Calculated properties

- Au2PbRb2 (space group #15): DFT (r2SCAN) first-neighbor distance r(Au–Au) 2.83 Å, dNN(Au–Pb) 2.90 Å, dNN(Rb–Au) 3.43 Å
- Mg4Bi2N (space group I4/mmm): DFT (r2SCAN) dNN(Mg–N) 2.13 Å, dNN(Mg–Bi) 3.02 Å
- AsLa2Pd6 (space group #12): DFT (r2SCAN) dNN(Pd–As) 2.50 Å, dNN(La–Pd) 2.97 Å
- MnPtRh3 (space group #11): DFT (r2SCAN) dNN(Mn–Rh) 2.65 Å, dNN(Mn–Pt) 2.66 Å, first-neighbor distance r(Rh–Rh) 2.66 Å